Simulation summary

DFT-r2SCAN gives an O atom (bonded to 3 Ga at 1.83 to 2.18 Å) in Ga2O3 (amorphous) (sample 8, generated by quenching, no defect introduced) (remark: such values missed their lab check; a learned potential made the glass) a nuclear quadrupole coupling constant C_Q of ¹⁷O of 5.94 MHz and a quadrupolar asymmetry parameter η_Q of 0.36. HSE06 on r2SCAN geometries gives an O atom (bonded to 1 In and 2 Ga at 1.82 to 2.07 Å) in amorphous indium gallium oxide with an atomic In:Ga ratio of 1:1 (sample 5, generated by quenching, no defect introduced) (remark: such values missed their lab check; a learned potential made the glass) a nuclear quadrupole coupling constant C_Q of ¹⁷O of 5.05 MHz. HSE06 on r2SCAN geometries predicts that an O atom (bonded to 1 In and 2 Ga; 2.82 Å from the defect) at an O vacancy (charge +2; the missing O was bonded to 2 Ga and 1 Zn; nearest metals Ga at 2.0 Å, Ga at 2.3 Å, Ga at 2.6 Å, Zn at 2.7 Å and In at 3.4 Å) in amorphous In-Ga-Zn-O (In:Ga:Zn = 1:4:1) (remark: such values missed their lab check; a learned potential made the glass; includes a lasting rearrangement of the glass) has a nuclear quadrupole coupling constant C_Q of ¹⁷O of 6.30 MHz. DFT-r2SCAN predicts that an O atom (bonded to 1 Ga and 2 Zn; 3.08 Å from the defect) at an O vacancy holding one H (charge +1; as H on metal; the missing O was bonded to 1 Ga and 3 Zn; nearest metals Zn at 1.8 Å, Zn at 1.8 Å, Zn at 2.7 Å, Zn at 2.9 Å and Ga at 2.9 Å) in amorphous In-Ga-Zn-O (In:Ga:Zn = 1:3:6) (remark: such values missed their lab check; a learned potential made the glass; includes a lasting rearrangement of the glass) has a nuclear quadrupole coupling constant C_Q of ¹⁷O of 5.20 MHz and a quadrupolar asymmetry parameter η_Q of 0.59. DFT-r2SCAN gives an O atom (bonded to 2 Ga and 1 Zn; 3.23 Å from the defect) at interstitial H (charge -1; as H on metal; nearest metals Ga at 1.5 Å, Ga at 2.7 Å, Ga at 2.8 Å, Ga at 3.2 Å and Zn at 3.4 Å) in amorphous gallium zinc oxide with an atomic Ga:Zn ratio of 5:1 (remark: such values missed their lab check; a learned potential made the glass; usually not the lowest form at this charge) a nuclear quadrupole coupling constant C_Q of ¹⁷O of 5.85 MHz and a quadrupolar asymmetry parameter η_Q of 0.39. DFT-r2SCAN predicts that an O atom (bonded to 1 In and 2 Zn at 1.89 to 2.14 Å) in amorphous In-Ga-Zn-O (In:Ga:Zn = 2:1:3) (sample 4, generated by quenching, no defect introduced) (remark: such values missed their lab check; a learned potential made the glass) has a nuclear quadrupole coupling constant C_Q of ¹⁷O of 3.44 MHz and a quadrupolar asymmetry parameter η_Q of 0.65. HSE06 on r2SCAN geometries gives an O atom (bonded to 2 In and 1 Ga; 3.35 Å from the defect) at an O vacancy with one H 2.6 Å away (charge -1; as H on metal; the missing O was bonded to 3 In and 1 Ga; the metals nearest to the vacant site are In at 1.7 Å, Ga at 2.2 Å, In at 2.2 Å, Ga at 2.5 Å and Ga at 3.5 Å) in amorphous indium gallium oxide with an atomic In:Ga ratio of 2:1 (remark: such values missed their lab check; a learned potential made the glass; metals trap two of the electrons, and in HSE06 such forms are almost never as stable as charge +1) a nuclear quadrupole coupling constant C_Q of ¹⁷O of 4.80 MHz. LAK on r2SCAN geometries predicts that an O atom (bonded to 1 In, 1 Ga and 1 Zn; 2.65 Å from the defect) at an O vacancy holding one H (charge +1; as H on metal; the missing O was bonded to 2 In, 1 Ga and 1 Zn; nearest metals Ga at 1.6 Å, Zn at 2.1 Å, In at 2.4 Å, In at 2.5 Å and Ga at 3.2 Å) in amorphous In-Ga-Zn-O (In:Ga:Zn = 4:1:1) (remark: such values missed their lab check; a learned potential made the glass) has a nuclear quadrupole coupling constant C_Q of ¹⁷O of 5.51 MHz. LAK on r2SCAN geometries gives an O atom (bonded to 1 In, 1 Ga and 1 Zn; to 1 In and 2 Ga without the defect; 3.79 Å from the defect) at an O vacancy (charge 0; the missing O was bonded to 2 Ga and 1 Zn; nearest metals Ga at 0.9 Å, Ga at 2.0 Å, Zn at 2.2 Å, Zn at 2.9 Å and Ga at 3.2 Å) in amorphous In-Ga-Zn-O (In:Ga:Zn = 2:3:1) (remark: such values missed their lab check; a learned potential made the glass; includes a lasting rearrangement of the glass) a nuclear quadrupole coupling constant C_Q of ¹⁷O of -4.05 MHz. DFT-r2SCAN predicts that an O atom (bonded to 3 In at 2.07 to 2.17 Å) in amorphous In-Zn oxide (In:Zn = 2:1) (defect-free, quenched sample 6) (remark: such values missed their lab check; a learned potential made the glass) has a nuclear quadrupole coupling constant C_Q of ¹⁷O of 5.73 MHz and a quadrupolar asymmetry parameter η_Q of 0.69. HSE06 on r2SCAN geometries gives an O atom (bonded to 1 Ga and 3 Zn at 1.87 to 2.10 Å) in amorphous gallium zinc oxide with an atomic Ga:Zn ratio of 2:1 (sample 3, generated by quenching, no defect introduced) (remark: such values missed their lab check; a learned potential made the glass) a nuclear quadrupole coupling constant C_Q of ¹⁷O of -3.91 MHz. LAK on r2SCAN geometries predicts that an O atom (bonded to 1 In and 2 Ga; 3.83 Å from the defect) (the lower in coupling of 2 such) at an O vacancy holding one H (charge +1; as H on metal; the missing O was bonded to 1 In, 1 Ga and 1 Zn; nearest metals Ga at 1.8 Å, In at 2.1 Å, Zn at 2.3 Å, Ga at 3.1 Å and In at 3.7 Å) in amorphous In-Ga-Zn-O (In:Ga:Zn = 3:2:1) (remark: such values missed their lab check; a learned potential made the glass) has a nuclear quadrupole coupling constant C_Q of ¹⁷O of 4.62 MHz. HSE06 on r2SCAN geometries predicts that an O atom (bonded to 5 Zn; 2.49 Å from the defect) at interstitial H (charge +1; as a hydroxyl; nearest metals Zn at 2.2 Å, Zn at 2.3 Å, Zn at 2.5 Å, Zn at 2.7 Å and Zn at 2.7 Å) in amorphous indium zinc oxide with an atomic In:Zn ratio of 1:3 (remark: such values missed their lab check; a learned potential made the glass) has a nuclear quadrupole coupling constant C_Q of ¹⁷O of -2.03 MHz. LAK on r2SCAN geometries predicts that an O atom (bonded to 2 In and 2 Zn; to 1 In and 3 Zn without the defect; 3.59 Å from the defect) at interstitial H (charge -1; as a hydroxyl; nearest metals Zn at 2.5 Å, Zn at 2.6 Å, Zn at 2.7 Å, Zn at 2.8 Å and Zn at 2.9 Å) in amorphous indium zinc oxide with an atomic In:Zn ratio of 1:2 (remark: such values missed their lab check; a learned potential made the glass; it may ionize in a larger cell; metals trap two of the electrons, and in HSE06 such forms are almost never as stable as charge +1; includes a lasting rearrangement of the glass) has a nuclear quadrupole coupling constant C_Q of ¹⁷O of 1.33 MHz. DFT-r2SCAN predicts that an O atom (bonded to 3 Ga; to 2 Ga without the defect; 2.53 Å from the defect) at interstitial H (charge -1; as H on metal; nearest metals Ga at 1.5 Å, In at 2.5 Å, Ga at 2.8 Å, Ga at 2.9 Å and Ga at 3.2 Å) in amorphous indium gallium oxide with an atomic In:Ga ratio of 1:5 (remark: such values missed their lab check; a learned potential made the glass; usually not the lowest form at this charge) has a nuclear quadrupole coupling constant C_Q of ¹⁷O of 5.25 MHz and a quadrupolar asymmetry parameter η_Q of 0.51. DFT-r2SCAN predicts that an O atom (bonded to 1 In, 1 Ga and 1 Zn; 3.17 Å from the defect) at an O vacancy holding two H (charge 0; as two H on metals; the missing O was bonded to 2 In and 2 Zn; nearest metals In at 2.0 Å, Zn at 2.0 Å, Zn at 2.2 Å, In at 2.7 Å and Ga at 3.3 Å) in a-InGaZnO4 (cooling rate 3 K/ps) (remark: such values missed their lab check; a learned potential made the glass) has a nuclear quadrupole coupling constant C_Q of ¹⁷O of 5.20 MHz and a quadrupolar asymmetry parameter η_Q of 0.49. HSE06 on r2SCAN geometries gives an O atom (bonded to 4 In; to 3 In and 1 Ga without the defect; 3.62 Å from the defect) at an O vacancy holding one H (charge +1; as H on metal; the missing O was bonded to 3 In; nearest metals In at 2.2 Å, In at 2.5 Å, In at 2.6 Å, In at 2.8 Å and Ga at 3.0 Å) in amorphous In-Ga oxide (In:Ga = 3:1) (remark: such values missed their lab check; a learned potential made the glass) a nuclear quadrupole coupling constant C_Q of ¹⁷O of -2.34 MHz. DFT-r2SCAN gives an O atom (of a hydroxyl; neighbours Zn at 2.04 Å (which has 4 O), Zn at 2.04 Å (4 O), In at 2.26 Å (6 O); H at 0.978 Å; 0.98 Å from the defect) at interstitial H (charge -1; as a hydroxyl; nearest metals Zn at 2.6 Å, In at 2.6 Å, Ga at 2.6 Å, Zn at 2.6 Å and Ga at 2.7 Å) in amorphous In-Ga-Zn-O (In:Ga:Zn = 5:1:3) (remark: such values missed their lab check; a learned potential made the glass; it may ionize in a larger cell; metals trap two of the electrons, and in HSE06 such forms are almost never as stable as charge +1; includes a lasting rearrangement of the glass) a nuclear quadrupole coupling constant C_Q of ¹⁷O of -5.56 MHz and a quadrupolar asymmetry parameter η_Q of 0.50. LAK on r2SCAN geometries predicts that an O atom (bonded to 1 In, 1 Ga and 1 Zn; 2.82 Å from the defect) at an O vacancy (charge 0; the missing O was bonded to 1 In, 1 Ga and 1 Zn; nearest metals In at 1.3 Å, Ga at 1.7 Å, Zn at 3.2 Å, In at 3.4 Å and Zn at 3.5 Å) in amorphous In-Ga-Zn oxide (In:Ga:Zn = 1:2:1) (remark: such values missed their lab check; a learned potential made the glass; includes a lasting rearrangement of the glass) has a nuclear quadrupole coupling constant C_Q of ¹⁷O of 5.38 MHz. DFT-r2SCAN predicts that an O atom (bonded to 1 Ga and 3 Zn at 1.92 to 2.09 Å) in amorphous gallium zinc oxide with an atomic Ga:Zn ratio of 1:1 (sample 5, generated by quenching, no defect introduced) (remark: such values missed their lab check; a learned potential made the glass) has a nuclear quadrupole coupling constant C_Q of ¹⁷O of -2.50 MHz and a quadrupolar asymmetry parameter η_Q of 0.45. LAK on r2SCAN geometries gives an O atom (bonded to 2 Ga and 1 Zn; 2.83 Å from the defect) at an O vacancy holding two H (charge 0; as two H on metals; the missing O was bonded to 1 Ga and 3 Zn; nearest metals Zn at 2.0 Å, Ga at 2.2 Å, Zn at 2.3 Å, Zn at 2.3 Å and Ga at 3.3 Å) in amorphous gallium zinc oxide with an atomic Ga:Zn ratio of 1:2 (remark: such values missed their lab check; a learned potential made the glass) a nuclear quadrupole coupling constant C_Q of ¹⁷O of 4.92 MHz. HSE06 on r2SCAN geometries predicts that an O atom (bonded to 2 In and 1 Ga; 1.63 Å from the defect) at interstitial H (charge +1; as a hydroxyl; nearest metals In at 2.6 Å, Ga at 2.7 Å, In at 2.7 Å, In at 2.8 Å and In at 2.8 Å) in amorphous In-Ga-Zn-O (In:Ga:Zn = 3:1:1) (remark: such values missed their lab check; a learned potential made the glass) has a nuclear quadrupole coupling constant C_Q of ¹⁷O of 4.55 MHz. LAK on r2SCAN geometries predicts that an O atom (bonded to 2 In and 2 Zn; 2.59 Å from the defect) at an O vacancy (charge +2; the missing O was bonded to 4 In; nearest metals In at 2.3 Å, In at 2.7 Å, In at 2.7 Å, In at 2.8 Å and In at 3.4 Å) in amorphous indium zinc oxide with an atomic In:Zn ratio of 5:1 (remark: such values missed their lab check; a learned potential made the glass) has a nuclear quadrupole coupling constant C_Q of ¹⁷O of -1.40 MHz. DFT-r2SCAN gives an O atom (bonded to 3 In; 2.92 Å from the defect) at interstitial H (charge -1; as a hydroxyl; nearest metals Ga at 2.5 Å, In at 2.7 Å, In at 2.9 Å, In at 2.9 Å and In at 2.9 Å) in amorphous In-Ga-Zn oxide (In:Ga:Zn = 10:1:1) (remark: such values missed their lab check; a learned potential made the glass; metals trap two of the electrons, and in HSE06 such forms are almost never as stable as charge +1) a nuclear quadrupole coupling constant C_Q of ¹⁷O of 3.80 MHz and a quadrupolar asymmetry parameter η_Q of 0.17. DFT-r2SCAN predicts that an O atom (bonded to 2 In and 2 Zn; to 1 In and 3 Zn without the defect; 2.86 Å from the defect) at an O vacancy (charge 0; the missing O was bonded to 1 In and 3 Zn; nearest metals Zn at 1.3 Å, Zn at 1.5 Å, Zn at 2.1 Å, In at 2.6 Å and In at 3.4 Å) in amorphous indium zinc oxide with an atomic In:Zn ratio of 1:5 (remark: such values missed their lab check; a learned potential made the glass; includes a lasting rearrangement of the glass) has a nuclear quadrupole coupling constant C_Q of ¹⁷O of 4.89 MHz and a quadrupolar asymmetry parameter η_Q of 0.65. LAK on r2SCAN geometries gives an O atom (bonded to 1 In and 2 Ga; 3.61 Å from the defect) (the lower in coupling of 2 such) at an O vacancy with one H 2.7 Å away (charge -1; as H on metal; the missing O was bonded to 1 In and 2 Ga; the metals nearest to the vacant site are Ga at 0.8 Å, In at 2.3 Å, Ga at 2.8 Å, Ga at 3.2 Å and Ga at 3.5 Å) in amorphous indium gallium oxide with an atomic In:Ga ratio of 1:2 (remark: such values missed their lab check; a learned potential made the glass; metals trap two of the electrons, and in HSE06 such forms are almost never as stable as charge +1) a nuclear quadrupole coupling constant C_Q of ¹⁷O of -2.09 MHz. HSE06 on r2SCAN geometries gives an O atom (bonded to 2 Ga and 1 Zn at 1.81 to 1.95 Å) in amorphous Ga-Zn oxide (Ga:Zn = 1:5) (defect-free, quenched sample 6) (remark: such values missed their lab check; a learned potential made the glass) a nuclear quadrupole coupling constant C_Q of ¹⁷O of 5.43 MHz.